Calculated properties

| Crystal | Space group | Functional | Formation energy [eV per atom] |
|---|---|---|---|
| SrYbI2F2 | P4mm, No. 99 | r2SCAN+rVV10 | -3.05 |
| Ca2CuO2Br2 | I4/mmm, No. 139 | r2SCAN+U+rVV10 | -2.21 |
| IrPtZnAl | P4mm, No. 99 | r²SCAN | -0.77 |
| Zr2Au6In | C2/m | r²SCAN | -0.49 |
| Ba3Mg7In4 | C2/m | r²SCAN | -0.31 |
| CsW2O6 | I41/amd | r2SCAN+U | -2.26 |
| AgMnVO4 | Pnma | r2SCAN+U | -1.89 |
| Ni14GeSb | P4/mmm, No. 123 | r²SCAN | -0.04 |
| Tl4HgI6 | P4/mnc, No. 128 | r2SCAN+rVV10 | -0.64 |
| La5InSe4 | I4/m | r2SCAN+rVV10 | -1.93 |
| α-(O2)AuF6 | - | r2SCAN+rVV10 | -0.79 |
| MgAu6Al5 | Cmmm, No. 65 | r²SCAN | -0.33 |
| MnPoI6 | P-31m | r2SCAN+U+rVV10 | -0.43 |
| TiV4 | P4_2/mnm, No. 136 | r²SCAN | 0.09 |
| K2Ag2BaCl6 | C2/m, No. 12 | r2SCAN+rVV10 | -1.80 |
| MgCo5Al4 | P4/mmm | r²SCAN | -0.36 |
| Bi2HgIrO8 | Cmmm | r²SCAN | -0.79 |
| Hf2Cu2Zn15 | R-3m, No. 166 | r²SCAN | -0.13 |
| CsNaZn2P2 | P-3m1, No. 164 | r²SCAN | -0.54 |
| Rb3PrSm2Se6 | C2/m, No. 12 | r2SCAN+rVV10 | -2.03 |
| Gd(NO3)3 | P2_1/c, No. 14 | r2SCAN+rVV10 | -1.07 |
| Ac6PuO12 | R-3 | r2SCAN+U | -3.57 |
| KMnCl3·2H2O | P-1, No. 2 | r2SCAN+U | -1.47 |
| C30H32N6NiO4P2S4 | P-1, No. 2 | r2SCAN+rVV10 | -0.12 |
| Cr13Mn3 | Amm2, No. 38 | r²SCAN | 0.02 |
| WRh4Pt4 | I4/mmm, No. 139 | r²SCAN | -0.21 |
| Sr3LaMn2O8 | Amm2, No. 38 | r2SCAN+U | -2.91 |
| K2La2O(BO3)2 | P21/c | r²SCAN | -3.00 |
| AgMgO2 | Cmmm, No. 65 | r²SCAN | -1.49 |
| Rb2TcI2Br4 | C2/m, No. 12 | r2SCAN+rVV10 | -1.18 |
| BaAg6In4 | P-6 | r²SCAN | -0.19 |
| KTlCu2Cl6 | R-3, No. 148 | r2SCAN+rVV10 | -1.09 |